First-principles data

## BaCoP2O7 in P-1, Sn substituting for P (site 2 of 2), 1 in 8
HSEsol results
theoretical widest band gap in the vicinity of the Fermi level: 1.916 eV
theoretical HOMO-LUMO energy gap ΔEHL: 1.916 eV
total spin moment per cell: 13 μ_B
largest single-site spin moment (m_max): 3.033 μ_B

## titania(B)
DFT-PBEsol results
theoretical widest band gap in the vicinity of the Fermi level: 2.809 eV
theoretical HOMO-LUMO energy gap ΔEHL: 2.809 eV
expt.: band gap 3.0 eV (TiO2 (B), n-type)

## chalcopyrite magnesium silicon phosphide in I-42d, No. 122
DFT-HSE06 results
theoretical widest band gap in the vicinity of the Fermi level: 2.002 eV
theoretical HOMO-LUMO energy gap ΔEHL: 2.002 eV
expt.: band gap 2.03 eV (chalcopyrite)

## MgHgZn2Te4 in P3m1, No. 156, neutral Hg-on-Mg antisite (Hg_Mg), calculated in a cell of 32 atoms
DFT-r2SCAN results
theoretical widest band gap in the vicinity of the Fermi level: 0.820 eV
theoretical HOMO-LUMO energy gap ΔEHL: 0.820 eV